First-principles data

Rb₂LaBiS₄ [#10], neutral vacancy on the S sublattice (next to 2 Bi and 1 La), 32-atom cell, μi = μi(pure element)
functional: WC
remark: doubtful: it includes the strain energy of another functional's geometry
energy of formation: 2.9 eV

Ta₂CrFe₃ [#166], neutral vacancy on the Cr sublattice, 24-atom cell, μi = μi(pure element)
functional: PET-OMat-S (machine-learned potential)
energy of formation: 1.9 eV